Formula & Functional & Remark & Barrier height ΦBn [eV] & Barrier height ΦBp [eV] \\
\hline
monoclinic Ta2Se3(10-1) deposited on orthorhombic SrCaSi(100) & r2SCAN+rVV10 with HSE06 band edges & this method failed a lab check: a barrier's change between two metals on one substrate & 0.73 & 0.11 \\
film of IrSn2 on 4H-SiC(000-1) & r2SCAN with HSE06 band edges & this method failed its lab check & 1.48 & 1.66 \\